{"formula": "ordered Hg0.2Cd0.8S(01-120) surface", "sg": "R3m", "case": "HgCd4S5-terminated, with HgCd4S5 beneath", "xc": "r2SCAN+rVV10", "averaged surface energy E_surf [J m⁻²]": 0.54, "mean surface stress (f_xx + f_yy)/2 (tension positive) [N/m]": 0.2}
{"formula": "NaP15", "sg": "P-1", "case": "Se at the P position, site 2i at 0.11 0.91 0.35, in the growth that favours it most", "xc": "r2SCAN+rVV10 with HSE06 band edges", "ΔH_f (E_F = E_VBM + E_g/2) [eV]": 0.51}
{"formula": "C20H26O16Zn2", "sg": "P-1", "case": "(001) surface, ending in 2 H over O, from the bulk band edges", "xc": "HSE", "conduction band minimum below the vacuum level [eV]": 2.83}
{"formula": "anti-bixbyite Ca3N2(110) surface", "case": "N-terminated, with 3 Ca beneath, from the bulk band edges", "xc": "r²SCAN", "IP [eV]": 3.16}
{"formula": "D019 WCo3", "sg": "P63/mmc", "case": "dilute Sn solute", "xc": "r²SCAN", "remark": "it replaces W", "E_sol at the solubility limit [eV]": 1.05, "change in volume on solute incorporation [Å³ per solute atom]": 4.6}
{"formula": "WSe2", "case": "Cl migration by the vacancy mechanism, bulk 2H, on Se's site, paired with a vacancy of Se, charge +1", "xc": "r²SCAN", "remark": "this method missed its lab check", "(0 0 1) in-plane migration barrier [eV]": 3.14}
{"formula": "AlHS", "sg": "Pnnm", "xc": "r2SCAN+rVV10", "layer exfoliation energy [meV/Å²]": 14.7, "layer exfoliation energy (ΔE_exf) [meV/atom]": 43, "monolayer ionization potential [eV]": 7.38, "monolayer electron affinity [eV]": 3.05, "layer thickness z_max − z_min from atomic coordinates [Å]": 4.59}
{"formula": "CaPtCuSi2(001) surface", "sg": "I-4m2", "case": "terminated by half a plane of Ca, with Si beneath", "xc": "r²SCAN", "Ca surface-atom displacement along the outward normal, referenced to the slab center [Å]": -0.26}
{"formula": "K3Na2SnP3", "sg": "Cmce", "case": "C at the P position, site 8f at 0 0.2 0.41", "xc": "r2SCAN+rVV10 with HSE06 band edges", "E(+/2+) - E_VBM [eV]": 0.04, "E_CBM - E(+/2+) [eV]": 1.79, "E(0/+) - E_VBM [eV]": 0.49, "donor ionization energy (0/+) [eV]": 1.34, "acceptor ionization energy (-/0) [eV]": 1.22, "E_CBM - E(-/0) [eV]": 0.61}
{"formula": "La2ScTaO7", "sg": "Imma", "case": "neutral Ta vacancy, Ta-rich", "xc": "r²SCAN", "defect formation energy without geometry optimisation [eV]": 19.94, "change in total magnetic moment [μ_B]": 1}
{"formula": "CuAu-ordered CuAlS2", "case": "H interstitial defect", "xc": "r2SCAN with HSE06 band edges", "E(-/+) - E_VBM [eV]": 1.10, "E_CBM - E(-/+) [eV]": 1.65}
{"formula": "CaY2Te2Se2(001) surface", "sg": "P2/m", "case": "terminated by half a plane of Ca, with Te beneath, from the bulk band edges", "xc": "HSE", "conduction band minimum below the vacuum level [eV]": 2.05}